Calculated properties

compound & case & functional & remark & gallium-69 contact hyperfine constant [MHz] & ⁶⁹Ga anisotropic hyperfine parameter b (A∥ = a + 2b) [MHz] \\
\hline
GaN & V$_\text{Ga}$-O$_\text{N}$, charge -1, spin 1/2, about C1 symmetry, nucleus: Ga with 4 N at 1.95 to 1.96 Å, 3.49 Å from the atom with the most spin & DD-PBE0 on HSE06 geometries & the isotropic part lacks core polarization & -7.49 & 0.46 \\